Relaxed structures from a DFT study of interstitial C near the interface of SiO2 on 4H-SiC(1-100)

They can include metastable forms and reference structures, such as a clean host or a free molecule. Learned potentials proposed many of the starting structures, and made any amorphous part.

A periodic cell (C161H8O138Si224, charge -2), relaxed in HSE06:
531
Lattice="12.3112 10.0772 0 -12.3112 10.0772 0 -0.1149 0.7693 25.09" pbc="T T T"
Si -4.68 5.164 0.209
Si 4.545 5.276 0.19
C -4.549 7.071 0.244
C 7.802 7.087 0.238
C -7.682 7.199 0.162
C 4.63 7.185 0.168
H -9.258 10.044 0.207
H 3.064 10.03 0.182
Si 4.533 15.357 0.169
C 1.512 7.183 0.259
Si -4.61 15.269 0.316
Si 1.481 15.408 0.305
Si -1.584 15.494 0.259
C 1.519 17.289 0.284
Si -1.55 5.152 0.366
Si 1.49 5.294 0.353
C -1.564 7.048 0.365
C -1.524 17.243 0.553
C -3.146 4.541 1.139
Si -6.137 7.777 1.081
Si 3.086 7.766 1.136
Si 6.215 7.763 1.054
Si -0.018 12.779 1.126
Si 6.103 12.759 1.141
Si 3.031 12.88 1.129
C 6.079 14.649 1.057
C -6.235 14.662 1.089
C -0.045 14.668 1.076
Si -3.113 2.686 1.237
Si -0.004 2.653 1.186
Si 3.045 2.793 1.159
C -0.006 4.546 1.205
C 3.047 4.683 1.213
Si -9.237 7.775 1.151
Si -3.084 7.766 1.218
Si -0.016 7.768 1.182
Si 9.276 7.775 1.207
C -9.242 9.645 1.229
C -0.057 9.644 1.201
C 3.059 9.637 1.208
C -6.121 9.664 1.185
C -3.097 9.659 1.203
C 6.177 9.656 1.184
C 9.203 9.683 1.239
Si -6.19 12.792 1.158
Si -3.079 12.838 1.242
C -3.066 14.671 1.193
C 3.043 14.77 1.182
Si -0.043 17.87 1.217
C -0.038 19.756 1.255
Si -7.696 10.294 2.043
Si 1.512 10.293 2.039
Si 4.609 10.284 2.029
C -7.736 12.189 2.029
C 1.526 12.191 2.023
C 4.556 12.185 2.01
C -1.555 2.097 2.098
C 1.548 2.105 2.063
Si -10.789 10.288 2.075
Si -4.621 10.291 2.101
Si -1.564 10.285 2.102
Si 7.677 10.273 2.11
Si 10.74 10.274 2.123
C -4.644 12.188 2.075
C -1.537 12.175 2.08
C 7.637 12.174 2.08
Si -6.193 5.221 2.877
Si -3.118 5.215 2.923
Si 6.124 5.232 2.889
C -6.149 7.122 2.873
C -0.015 7.111 2.947
C 3.07 7.149 2.931
C 6.161 7.129 2.873
Si -3.085 15.338 2.931
Si -0.033 15.325 2.897
Si 3.054 15.343 2.944
C 3.082 17.229 2.941
Si -0.019 5.21 2.966
Si 3.062 5.261 2.968
C -3.088 7.113 2.964
C -3.108 17.221 3.011
C 0.033 17.213 3.003
Si -1.557 2.713 3.847
Si 1.529 2.72 3.834
C -4.656 4.603 3.807
C -1.574 4.602 3.833
C 4.598 4.612 3.831
Si -4.633 7.747 3.816
Si -1.548 7.744 3.84
Si 7.676 7.746 3.834
Si -7.69 7.762 3.797
Si 1.528 7.76 3.822
Si 4.623 7.761 3.788
C 1.513 9.649 3.822
C -7.694 9.652 3.824
C 4.606 9.651 3.816
Si -7.72 12.802 3.812
Si -4.636 12.81 3.83
Si -1.546 12.81 3.831
Si 1.519 12.805 3.804
Si 4.58 12.796 3.795
Si 7.66 12.79 3.832
C -4.645 14.691 3.812
C -1.55 14.692 3.832
C 1.512 14.691 3.819
C 4.595 14.686 3.807
Si -1.544 17.819 3.841
C 1.523 4.61 3.861
C -4.624 9.636 3.856
C -1.558 9.633 3.859
C 7.673 9.639 3.872
C 10.755 9.638 3.882
C -10.782 9.652 3.854
Si 1.542 17.837 3.855
Si -0.013 0.194 4.733
C -0.015 2.094 4.725
Si -9.242 10.275 4.713
Si -6.167 10.279 4.713
Si -3.089 10.276 4.731
Si -0.016 10.277 4.719
Si 3.059 10.273 4.695
Si 6.134 10.274 4.713
Si 9.216 10.266 4.74
C -9.248 12.171 4.716
C -6.176 12.171 4.699
C -3.089 12.172 4.718
C -0.014 12.172 4.713
C 3.05 12.169 4.694
C 6.119 12.168 4.695
C 9.209 12.167 4.726
Si -4.642 5.235 5.584
Si -1.565 5.235 5.603
Si 1.516 5.238 5.626
Si 4.6 5.238 5.595
C -7.697 7.132 5.584
C -4.63 7.127 5.594
C -1.552 7.125 5.615
C 1.522 7.133 5.612
C 4.607 7.134 5.586
C 7.67 7.13 5.62
Si -4.639 15.318 5.586
Si -1.552 15.32 5.595
Si 1.513 15.316 5.6
Si 4.599 15.312 5.578
C -1.548 17.207 5.631
C 1.538 17.208 5.638
Si -3.094 2.712 6.491
Si -0.024 2.715 6.489
C -3.098 4.603 6.486
C -0.034 4.606 6.508
C 3.062 4.607 6.509
Si -9.235 7.75 6.494
Si -6.164 7.754 6.472
Si -3.092 7.754 6.486
Si -0.019 7.752 6.501
Si 3.069 7.751 6.485
Si 6.142 7.753 6.485
C -9.246 9.64 6.493
C -6.165 9.642 6.486
C -3.087 9.642 6.502
C -0.02 9.639 6.495
C 3.056 9.64 6.479
C 6.139 9.641 6.488
C 9.224 9.64 6.515
Si -9.255 12.793 6.479
Si -6.172 12.794 6.461
Si -3.088 12.798 6.486
Si -0.023 12.796 6.478
Si 3.051 12.791 6.46
Si 6.133 12.789 6.455
C -6.179 14.679 6.476
C -3.091 14.685 6.484
C -0.026 14.683 6.502
C 3.062 14.68 6.485
C 6.131 14.677 6.464
Si -3.092 17.827 6.495
Si -0.016 17.827 6.509
C -0.015 19.717 6.511
Si 4.599 10.267 7.348
C -7.708 12.165 7.334
C 4.595 12.162 7.321
C -1.552 2.095 7.4
C 1.509 2.088 7.365
Si -10.79 10.269 7.378
Si -7.706 10.27 7.356
Si -4.627 10.275 7.367
Si -1.551 10.276 7.386
Si 1.516 10.269 7.366
Si 7.681 10.269 7.37
Si 10.763 10.271 7.397
C -4.633 12.167 7.355
C -1.549 12.174 7.394
C 1.507 12.162 7.352
C 7.671 12.164 7.353
C -6.156 7.123 8.241
Si -6.179 15.309 8.237
Si 6.133 15.308 8.226
Si -3.095 5.233 8.26
Si -0.043 5.231 8.285
Si 3.062 5.23 8.289
C -3.091 7.126 8.262
C -0.028 7.124 8.289
C 3.068 7.124 8.279
C 6.15 7.123 8.258
Si -3.092 15.313 8.258
Si -0.038 15.31 8.276
Si 3.064 15.305 8.268
C -3.092 17.205 8.278
C -0.026 17.202 8.298
C 3.076 17.199 8.278
Si 1.497 2.701 9.128
C -4.647 4.599 9.095
Si -7.677 7.737 9.136
Si 4.63 7.737 9.147
Si -4.626 7.754 9.138
C -7.701 9.621 9.123
C -4.621 9.64 9.139
C 1.508 9.632 9.146
C 4.607 9.62 9.114
C 7.69 9.638 9.146
Si -7.706 12.789 9.082
Si -4.637 12.793 9.119
Si 1.497 12.778 9.114
Si 4.601 12.787 9.067
Si 7.671 12.789 9.115
C -4.645 14.679 9.1
C 1.503 14.668 9.138
Si -1.552 2.715 9.182
C -1.579 4.608 9.214
C 1.495 4.592 9.157
C 4.617 4.6 9.174
Si 1.519 7.746 9.156
Si -1.572 7.752 9.173
Si 7.684 7.752 9.155
C -10.796 9.634 9.158
C -1.551 9.642 9.163
C 10.768 9.641 9.179
Si -1.55 12.796 9.177
C -1.575 14.687 9.208
C 4.618 14.675 9.156
Si -1.572 17.829 9.185
Si 1.525 17.824 9.153
C -9.247 12.129 9.914
C 3.062 12.127 9.9
C 6.115 12.15 9.949
Si -9.238 10.231 10.005
Si 3.072 10.231 9.986
Si -6.171 10.27 9.989
Si -3.087 10.281 10.035
Si 6.137 10.267 9.985
Si 9.226 10.277 10.041
C -6.191 12.152 9.962
C -3.106 12.164 10.018
C 9.203 12.161 10.017
C -0.006 2.097 10.104
Si -0.022 10.268 10.062
C -0.004 12.172 10.094
Si -0.01 20.347 10.081
Si -4.658 5.236 10.838
Si -4.655 15.314 10.845
Si 1.485 5.234 10.921
C -7.636 7.114 10.917
C -4.623 7.136 10.918
C 1.519 7.124 10.941
C 4.675 7.116 10.937
C 7.688 7.136 10.944
Si 1.497 15.312 10.896
C 1.53 17.203 10.93
Si 4.656 5.223 10.98
Si -1.593 5.255 11.018
C -1.596 7.148 10.977
Si -1.588 15.335 11.01
Si 4.657 15.297 10.963
C -1.594 17.229 10.994
Si -9.267 12.779 11.61
Si 3.045 12.775 11.595
C 3.04 4.59 11.745
Si -6.235 12.754 11.714
Si 6.073 12.755 11.697
C 3.046 14.663 11.724
C -3.192 4.567 11.788
Si -0.037 7.747 11.813
Si 3.116 7.698 11.769
Si -6.129 7.804 11.807
Si -3.13 7.821 11.844
Si 6.187 7.81 11.84
C -9.223 9.57 11.786
C 3.087 9.571 11.758
C -6.164 9.68 11.755
C -3.086 9.698 11.823
C 6.145 9.682 11.754
C 9.23 9.698 11.83
Si -3.095 12.765 11.79
Si 9.214 12.765 11.786
C -3.186 14.644 11.789
C 6.211 14.627 11.845
Si -0.022 17.833 11.806
Si 3.123 17.774 11.762
Si -0.008 2.746 11.914
C -0.045 4.639 11.926
C -0.026 9.617 11.851
Si -0.003 12.824 11.902
C -6.097 14.627 11.855
C -0.027 14.718 11.891
Si -3.129 17.899 11.876
C -0.004 19.699 11.88
C 1.619 2.052 12.646
Si 1.568 10.211 12.623
Si -7.709 10.281 12.645
Si 4.593 10.282 12.63
C 1.623 12.119 12.633
C -7.791 12.173 12.599
C -4.7 12.197 12.641
C 4.521 12.17 12.581
C 7.608 12.201 12.62
C -1.571 2.083 12.705
Si -10.726 10.222 12.683
Si -4.654 10.326 12.668
Si 7.657 10.338 12.655
C -1.564 12.163 12.699
Si -1.544 10.29 12.769
Si 10.774 10.287 12.779
O -3.624 4.932 13.144
O -3.618 15.03 13.14
O 3.286 6.932 13.228
O 3.303 16.999 13.211
O -0.127 7.065 13.311
O -0.073 17.154 13.3
Si 2.986 5.344 13.444
O -5.92 7.474 13.427
Si 3.005 15.411 13.423
O -3.327 7.548 13.468
O 6.406 7.528 13.474
Si -5.159 14.531 13.518
Si 7.143 14.514 13.514
O -3.328 17.661 13.511
Si 0.066 5.472 13.624
Si 0.105 15.556 13.569
H -1.634 2.471 13.729
H -1.622 12.549 13.724
O 2.115 2.534 13.927
O 2.126 12.57 13.923
O -4.987 12.919 13.875
O 7.31 12.902 13.861
H -7.664 9.825 14.049
H 4.613 9.827 14.036
O 1.691 9.589 14.101
Si 3.762 12.849 14.115
Si -8.559 12.862 14.13
O 1.561 5.266 14.184
O -10.54 9.727 14.215
O -4.693 9.689 14.173
O 7.623 9.753 14.176
O 1.582 15.323 14.161
O 3.985 4.41 14.33
Si -4.646 8.059 14.292
Si 7.679 8.13 14.347
O -1.493 9.822 14.341
O 10.85 9.81 14.343
O 3.998 14.474 14.306
O -0.888 15.041 14.718
O -0.894 4.964 14.828
O -5.708 15.2 14.848
O -5.715 5.079 14.857
O -8.156 12.176 15.509
O 4.187 12.186 15.498
Si 1.741 8.988 15.583
O 2.852 17.821 15.721
Si 1.811 19.071 15.652
O 2.763 7.74 15.775
O -4.649 7.716 15.865
O 7.698 7.891 15.946
O 0.228 8.527 15.94
Si -1.147 9.387 15.867
O 0.29 18.573 15.919
Si -1.062 19.476 15.863
Si -0.995 14.711 16.295
Si -0.964 4.614 16.414
Si 6.102 15.201 16.393
Si -6.243 15.262 16.373
O -7.209 6.396 16.509
O 5.042 6.441 16.467
O -2.358 8.593 16.546
O 2.281 10.215 16.49
O -1.35 13.141 16.45
O -1.329 3.056 16.648
O -2.281 18.76 16.602
O 11.622 10.693 16.722
O -9.99 10.079 16.753
O -0.876 10.662 16.795
O -2.227 15.567 16.848
Si -8.31 7.51 16.854
Si 3.941 7.533 16.883
Si 4.138 12.924 16.939
Si -8.123 12.907 16.954
O -6.852 13.881 16.953
O 5.432 13.861 17.003
O -2.172 5.434 17.081
O -7.663 8.998 17.134
O 2.894 13.936 17.13
O 0.392 14.966 17.124
O 2.942 3.82 17.214
O 0.462 4.887 17.16
O -4.861 5.159 17.232
Si -3.806 8.252 17.174
O 4.519 9.049 17.179
O -4.929 15.406 17.24
Si 8.595 8.358 17.264
Si -0.673 12.078 17.466
Si -0.61 1.939 17.581
Si 3.419 10.189 17.642
Si -8.701 10.122 17.747
O 0.88 12.462 17.679
O 0.914 2.4 17.84
O -4.569 9.529 17.845
Si 1.508 3.9 17.932
O -8.098 11.617 17.941
O 4.065 11.647 17.94
Si 1.458 13.966 17.856
Si -3.479 15.594 17.869
Si -3.503 5.461 18
O 7.967 9.641 18.062
O 3.205 17.175 18.206
O -3.66 7.07 18.302
O 3.221 7.078 18.26
O -3.54 17.177 18.291
O -3.28 14.304 18.841
O -1.319 12.171 18.927
O -1.259 1.781 19.041
O 2.661 9.618 18.952
O -3.396 4.311 19.149
O -9.128 9.568 19.208
Si -4.378 10.118 19.367
O 1.68 14.327 19.408
O 1.709 4.34 19.465
Si 2.979 8.117 19.489
O -4.503 11.773 19.478
Si -9.031 7.98 19.57
O -2.823 9.702 19.594
Si 7.963 10.167 19.638
O 7.889 11.849 19.822
Si -3.887 13.26 19.965
O -7.555 7.687 20.15
O 9.347 9.582 20.191
O 1.737 7.561 20.303
O 4.33 8.281 20.296
Si 8.572 13.297 20.343
O -5.398 9.272 20.353
O 6.713 9.424 20.388
O -0.63 18.207 20.397
O 6.351 6.7 20.495
O -0.855 8.083 20.531
Si -1.204 12.252 20.54
O 2.042 17.658 20.484
Si -1.074 1.94 20.657
O -4.978 14.219 20.686
Si -1.812 9.374 20.803
Si 5.8 8.17 20.916
Si 1.101 14.373 20.925
O 0.17 2.919 21.043
Si 1.093 4.25 20.96
Si -6.259 8.04 21.04
O -2.652 12.861 20.959
O -2.401 2.751 21.111
Si 0.414 7.256 21.148
O -0.965 10.733 21.072
O 0.012 13.175 21.066
O 0.373 15.799 21.122
Si 0.575 17.408 21.134
O 0.24 5.635 21.181
Si -1.745 19.174 21.156
O -5.414 6.666 21.251
O 11.359 10.555 21.33
Si -5.023 15.736 21.344
O 7.81 14.273 21.436
O -3.592 16.477 21.482
O 2.344 4.094 22.009
O -2.839 9.064 22.003
O 2.357 14.149 21.969
Si -4.523 5.656 22.173
O -3.106 6.472 22.359
O -2.307 18.383 22.409
O 5.511 8.235 22.509
O -6.851 8.38 22.494
O 0.637 7.845 22.619
O 0.633 17.988 22.63
O -5.625 15.584 22.838
Si -3.018 7.927 23.102
O 2.96 8.939 23.128
Si -3.196 17.031 23.056
O -9.371 8.997 23.152
Si 2.703 4.491 23.539
Si 2.733 14.583 23.493
Si -7.832 8.949 23.626
Si 4.516 8.869 23.604
H -3.93 14.632 23.599
O -4.992 5.476 23.727
Si 1.432 8.77 23.659
O -11.52 10.325 23.741
O 0.771 10.276 23.688
O 5.024 10.432 23.726
O 4.103 15.477 23.749
C -4.452 15.585 23.68
O -1.907 16.143 23.735
Si 1.411 18.886 23.699
O 4.028 5.423 23.788
O -7.314 10.502 23.76
O -1.802 10.948 23.916
O -4.641 11 23.898
O 7.669 10.952 23.893
O 1.495 15.546 23.895
O 1.418 5.397 23.958
H -1.605 5.507 24.044
O -1.719 8.138 24.049
O 8.15 8.129 23.985
O -4.378 8.241 23.957
O 10.512 10.918 23.953
Si -0.319 1.031 24.623
O 2.852 3.251 24.611
Si -0.308 11.113 24.573
Si -6.119 11.209 24.585
Si 6.194 11.164 24.572
Si 9.086 11.243 24.649
Si -3.217 11.301 24.636
O 2.853 13.348 24.577
O -0.092 2.662 24.8
O -0.07 12.727 24.764
O -6.341 12.812 24.777
O 5.96 12.776 24.759
O 9.091 12.882 24.836
O -3.18 12.91 24.854
